Calculated properties

When InN (P63mc) is measured, the cohesive energy is 3.86 eV per atom (heats of formation). Calculations on cubic InN with the RPA on formation and cohesion (on r²SCAN's orbitals) yield an atomisation energy per atom within the random phase approximation (RPA) of 3.65 eV/atom.
With r²SCAN, we obtain for the (100) surface of Pd2Au5 in C2/c a surface formation energy of 1.28 J/m^2.
Calculations on the (001) scheelite-type YVO₄ surface with r²SCAN yield an E_vac − E_VBM of 7.56 eV.
With r²SCAN, we obtain for Sc4SiS2 in Cmc21 a formation energy per atom of -1.49 eV/atom.
With r²SCAN, we obtain for the hafnium cobalt silicide Hf₃Co₂Si₃ in Cmcm, no. 63 (remark: the magnetic order is undecided) a net magnetic moment μ of 0.16 Bohr magnetons per atom.
With diffusion Monte Carlo on cohesion (with LDA's fixed nodes, against r²SCAN), we obtain for CsAsCl₄ in Pbcm, no. 57 a DMC correction to the cohesive energy of 0.03 eV/atom.
Calculations on the (011̄5) facet of Mg₃Rh₄Pb intermetallic in R3̄m, no. 166 with r²SCAN yield an E_vac − E_F of 4.12 eV.
With r²SCAN, we obtain for the (001) facet of nickel germanide Ni₇Ge₄ in Imm2, no. 44 (spin polarization neglected) a surface formation energy of 1.59 J/m^2.
Calculations on AgCuGa2Te2Se2 in C2 with r²SCAN+rVV10 yield a G-modulus of 22 GPa and a modulus of elasticity of 59 GPa.
Calculations on the titanium gallium antimonide Ti₆GaSb in Pm3̄, no. 200 with PBEsol yield a ρ(300 K) for 8 nm × 8 nm wire of 110.4 uOhm cm.
With r²SCAN, we obtain for AlSbO₄ in Cmmm, no. 65 a formation energy per atom of -2.31 eV/atom.
Calculations on the (201) facet of yttrium hafnium nitride Y₃HfN₄ in Cmmm, no. 65 with r²SCAN yield a surface formation energy of 1.22 J/m^2.
Calculations on the (221) surface of La3GdO in Pm-3m with r²SCAN yield a surface formation energy of 0.89 J/m^2.
Calculations on the (10-10) surface of Cu3In in P63/mmc with r²SCAN yield an E_vac − E_F of 4.34 eV.
With r²SCAN+rVV10, we obtain for CaIn intermetallic in I4/mmm, no. 139 a ρ of 4.63 g/cm³, an E_hull (compound itself excluded from the hull) of -48 meV atom⁻¹, a cohesive energy E_c of 3.02 eV/atom and a D(E_F) of 0.38 per eV per atom.
Calculations on Ti₂TaSn intermetallic in Cmcm, no. 63 with r²SCAN yield a G-modulus of 64 GPa and a modulus of elasticity of 168 GPa.
With HSE06, we obtain for ZnSO₄ in I4̄, no. 82 a calculated band-gap energy of 6.69 eV.
With r²SCAN+U, we obtain for LiGdMo2O8 in P2/c (remark: the magnetic order is undecided) a net magnetic moment μ of 0.00 Bohr magnetons per atom.
Calculations on the (101) scheelite-type AgTcO₄ surface in I4₁/a, no. 88 with r²SCAN yield a surface formation energy of 0.27 J/m^2.
Calculations on MnTi₃V₂(PO₄)₆ in R3, no. 146 with the RPA on the spins' coupling (on r²SCAN+U's orbitals) yield a RPA ferromagnetic stabilization energy of -11 meV per magnetic atom.
Calculations on the manganese cobalt germanide Mn₃Co₄Ge in I4/mmm, no. 139 with r²SCAN yield a G-modulus of 116 GPa and a modulus of elasticity of 293 GPa.
Experimentally, Na2H2P2O7·6H2O (C2/c) has a density of 1.85 g/cm³. Calculations on Na₂H₂P₂O₇·6H₂O in C2/c, no. 15 with HSE06+D3 yield a calculated minimum direct band gap of 7.29 eV, a ρ of 1.95 g/cm³ and an E_hull (compound itself excluded from the hull) of 12 meV atom⁻¹.
Calculations on the sodium vanadium oxide NaV₂O₅ in Pmmn, no. 59 with PBEsol+DMFT at 600 K yield a relative DMFT spectral weight of the magnetic ions at the poorer gap edge (taken as 0 for no gap or a gap set by a wide band) of 0.00 %.
Experimentally, CrSi (P213) has a Young's modulus of 269.78 GPa. With PBEsol, we obtain for B20 CrSi a G-modulus of 135 GPa and a modulus of elasticity of 336 GPa.
With r²SCAN, we obtain for Co₃Al₂Sn₂ intermetallic in Immm, no. 71 a calculated band-gap energy of 0.00 eV.
With r²SCAN, we obtain for the (111) surface of Nb5B6 in Cmmm a surface formation energy of 2.99 J/m^2.
Calculations on β-V₂N in P3̄1m, no. 162 with the RPA on the bulk modulus (on r²SCAN's orbitals) yield a RPA bulk modulus of 258 GPa.
Calculations on the (001) surface of Cs2V4O9 in I-42d with r²SCAN (remark: may be polar) yield a surface formation energy of 0.89 J/m^2.
With r²SCAN, we obtain for the (011) facet of calcium holmium vanadium oxide CaHoV₂O₆ in Pc, no. 7 a surface formation energy of 1.42 J/m^2.
Calculations on Cd₅Te₄S in P3m1, no. 156 with r²SCAN+rVV10 yield a formation energy per atom of -0.54 eV/atom.
Calculations on LiVSiO₄ in Cmcm, no. 63 with r²SCAN+U+rVV10 yield a G-modulus of 84 GPa and a modulus of elasticity of 214 GPa.
With r²SCAN+U, we obtain for the (010) facet of zirconium titanium oxide ZrTi₂O₆ in P1, no. 1 a surface formation energy of 1.14 J/m^2.